DFT results

Task: estimate the HSE06 result for In1 Li4 Sc3 Te8 (C2/m).
Answer: length of lattice vector a 13.65 Å, cell length b 8.374 Å, unit-cell parameter c 9.902 Å, volumetric mass density 5.226 g/cm³, mean nearest-neighbour distance 2.910 Å and lattice parameter β (conventional cell) 133.2 °

Q: What does HSE06 give for anatase (TiO2) (+1.12% [001]/[100] shear strain)?
A: The conduction-band effective mass is 0.61 m_e.
In the lab, unstrained TiO2 (anatase, I41/amd) shows an electron mass of 1 m_e (single crystal).

Q: What does optB86b-vdW give for Pt5 Sn2 (P4/mmm)?
A: The near-Fermi-level density of states (DOS, window half-width ≈ 0.2 eV) is 0.209 states/eV per atom.

Task: estimate the PET-MAD-S 1.6 (machine-learned potential) result for Hf4InSn (Cmmm).
Answer: atomic volume 21.7 Å3/atom

Q: What does evGW0@PBEsol give for Br3 Pb1 Tl1 (Pnma)?
A: The theoretical band-gap energy is 3.49 eV.

Task: estimate the PBEsol+DMFT result for Nb4Au (Fmmm).
Answer: largest local d moment surviving at long times in the paramagnet 0.090 Bohr magnetons, largest instantaneous d-electron local moment 1.748 Bohr magnetons and mass enhancement m*/m 1.103

Q: What does rSCAN give for Ba1 Bi1 O6 Pt1 (P-31m) (remark: doubtful: it includes the strain energy of another functional's geometry)?
A: The formation energy per atom is -1.33 eV per atom.

Q: What does HISS give for CH4N2O (P2_12_12) (at p = 0.5 GPa)?
A: The theoretical direct gap E_g,dir is 7.979 eV and the directionally averaged hole effective mass (harmonic mean) is 3.093 m_e.